Ag2As [P4/nmm] by PET-OMat-S (machine-learned potential) → formation energy 0.12 eV/atom
trigonal AgRhS$_2$ [P3m1] by RPA@r2SCAN → energy relative to the R-3m structure 55.74 meV/atom
CaCdZn3Se5 [Imm2] by PBEsol (remark: without LO-TO splitting) → highest zone-center phonon 276 cm-1
cubic scandium nitride by SOGGA → density of states within about 0.2 eV of the Fermi level 0.035 states/eV per atom
rhombohedral Ga$_3$In$_2$N$_7$Sc$_2$ [R3m], on the lattice of Sc2In2Al3N7 by revPBE0 → calculated smallest direct gap 2.978 eV
tetragonal Ga$_4$Hf$_4$Mo$_3$V [I$\bar{4}$2m] by PBEsol → formation energy -0.40 eV/atom
trigonal AlAsGa$_2$P$_2$ [P3m1], +3.6% biaxial strain in the (0001) plane, other dimensions held by PBEsol → calculated smallest direct gap 0.784 eV
orthorhombic Co$_4$HfNbSi$_4$ [Cmmm], +2.4% uniaxial strain along [100] by rSCAN → density of states within about 0.2 eV of the Fermi level 0.470 states/eV per atom
tetragonal CdN$_2$Si [I$\bar{4}$2d], at 15 GPa by r2SCAN → lowest optical phonon at the zone centre (negative if imaginary) 135.2 cm⁻¹, mean electronic relative permittivity 5.186, long-wavelength refractive index (mean over directions) 2.277, birefringence (extraordinary less ordinary index) -0.058
trigonal S$_5$SeTi$_2$Zr [P3m1] by HISS → calculated band gap 0.63 eV
trigonal ordered Si$_{0.4375}$Ge$_{0.5625}$ [P3m1], +1.6% uniaxial strain along [0001] by LDA → energy relative to the unstrained cell 3.125 meV/atom, uniaxial stress, positive in tension 2.993 GPa
TaVPd2Si4 [P4/mmm] by PET-MAD-S 1.6 (machine-learned potential) → lowest optical phonon at the zone centre (negative if imaginary) 70.78 cm⁻¹
scheelite lutetium niobate [I4$_1$/a] by PBEsol → volume 11.7 Å³/atom
monoclinic Cu$_2$In$_2$SSe$_4$Zn [Cm] by HSE12s+SOC → calculated band gap 1.22 eV
RbY2InS4 [P-6m2], +1% biaxial strain in the (11-20) plane by HSE06+BSE → binding energy of the lowest direct exciton 0.414 eV, energy of the lowest bright exciton 2.655 eV, refractive index at 589 nm with excitons 2.820
monoclinic S$_2$Sn$_2$SrTe [C2] by MACE-MPA-0 (machine-learned potential) → volume 28.9 Å³/atom